compound  space group  method  result
Mg4P2O  I4/mmm  DFT-r2SCAN  mean Bader charge (Mg) 1.68 e; mean Bader charge (P) -2.45 e; mean Bader charge (O) -1.82 e
CrCo₂Ir  #38  DFT-r2SCAN  magnetic moment 0.23 μB per atom
MgMn₂Pd₃  #10  DFT-r2SCAN  quadrupole coupling size (Mn) 11.7 MHz; highest NQR line (Mn) 3.51 MHz
La₂ZnS₄  #11  DFT-r2SCAN  formation energy -2.00 eV per atom